Simulation summary

At the r2SCAN+rVV10 with HSE06 band edges level, HfSe3(001) [P21/m] grown on CuInSe2(103) [I-42d] shows a ΔE_v (film relative to the substrate) of -0.131 eV and a ΔE_c (film relative to the substrate) of -0.0462 eV. At the r2SCAN+rVV10 with HSE06 band edges level, MgS(100) [Fm-3m] grown on CdS(100) [F-43m] shows a ΔE_v (film relative to the substrate) of -0.403 eV and a ΔE_c (film relative to the substrate) of 1.32 eV. At the r2SCAN+rVV10 with HSE06 band edges level, MgWO4(010) [P2/c] grown on CuGaSe2(101) [I-42d] shows a ΔE_v (film relative to the substrate) of -2.81 eV and a ΔE_c (film relative to the substrate) of 0.637 eV. At the r2SCAN+rVV10 with HSE06 band edges level, RbCl(110) [Fm-3m] grown on ZrS3(001) [P21/m] shows a ΔE_v (film relative to the substrate) of -0.422 eV and a ΔE_c (film relative to the substrate) of 3.90 eV. At the r2SCAN+rVV10 with HSE06 band edges level, RbDyS2(0001) [R-3m] grown on Ta3N5(001) [Cmcm] (remark: 4f levels left out) shows a ΔE_v (film relative to the substrate) of 1.87 eV and a ΔE_c (film relative to the substrate) of 2.78 eV. At the r2SCAN+rVV10 with HSE06 band edges level, SrSb2O6(11-20) [P-31m] grown on ZrSe3(001) [P21/m] shows a ΔE_v (film relative to the substrate) of -2.54 eV and a ΔE_c (film relative to the substrate) of 1.37 eV. At the r2SCAN+rVV10 with HSE06 band edges level, CaMg2Sb2(10-11) [P-3m1] grown on Te(10-10) [P3121] shows a ΔE_v (film relative to the substrate) of 0.331 eV and a ΔE_c (film relative to the substrate) of 1.09 eV. According to r2SCAN+rVV10 with HSE06 band edges, CoAl2O4(100) [Fd-3m] grown on SrTiO3(100) [Pm-3m] has a ΔE_v (film relative to the substrate) of 0.390 eV and a ΔE_c (film relative to the substrate) of 2.14 eV. At the r2SCAN+rVV10 with HSE06 band edges level, CuRhO2(01-12) [R-3m] grown on InP(100) [F-43m] shows a ΔE_v (film relative to the substrate) of 0.428 eV and a ΔE_c (film relative to the substrate) of 1.34 eV. At the r2SCAN+rVV10 with HSE06 band edges level, ZnIn2Se4(100) [I-4] grown on BaSnO3(100) [Pm-3m] shows a ΔE_v (film relative to the substrate) of -0.460 eV and a ΔE_c (film relative to the substrate) of -1.23 eV. At the r2SCAN+rVV10 with HSE06 band edges level, Ge(100) [Fd-3m] grown on Li3Sb(100) [Fm-3m], lattice match 3 shows a ΔE_v (film relative to the substrate) of 0.0531 eV and a ΔE_c (film relative to the substrate) of -0.304 eV. At the r2SCAN+rVV10 with HSE06 band edges level, SrMg2Bi2(0001) [P-3m1] grown on Cs2ZrCl6(111) [Fm-3m] shows a ΔE_v (film relative to the substrate) of 4.96 eV and a ΔE_c (film relative to the substrate) of 0.601 eV.